{"formula": "the reaction Ir(C2H4)2(acac)* → Ir(CH3C(O)CC(CH3)O)(C2H4)2* + H* on Ir(111) precovered with 11.2 Al per nm²", "case": "1.61 nm² cell, acac: acetylacetonate", "xc": "r2SCAN+rVV10//rev-vdW-DF2", "remark": "the same calculation in rev-vdW-DF2 missed its lab check on clean surfaces' barriers; the surface itself rearranges; an adsorbed state may be short-lived; the barrier may be too high, as the path starts above the reactants' lowest state; the search may have missed a lower arrangement of the layer", "activation barrier relative to the adsorbed reactant [eV]": 1.92}
{"formula": "the reaction HCOOH* → CHOH* + O* on Ru(10-15) precovered with 5.9 C2H5 per nm²", "case": "1.35 nm² cell", "xc": "RPBE//rev-vdW-DF2", "remark": "the layer rearranges into a higher form than its reference, and a lower one may exist; the layer has a lower arrangement that the search missed; the search may have missed a lower arrangement of the layer; the reactant is unbound in this method, so this means little", "activation barrier relative to the adsorbed reactant [eV]": 1.21}
{"formula": "CH3CH2OH* → CH2CH2OH* + H* on Rh(111) with 2.5 nm⁻² of preadsorbed N,N'-dimethylacetamidinate", "case": "1.57 nm² cell, Me-amd: N,N'-dimethylacetamidinate", "xc": "r2SCAN+rVV10//rev-vdW-DF2", "remark": "the same calculation in rev-vdW-DF2 missed its lab check on clean surfaces' barriers; the slab's lower magnetic state isn't used", "activation barrier relative to the adsorbed reactant [eV]": 0.80, "E_TS − E(separately adsorbed products) [eV]": 0.85}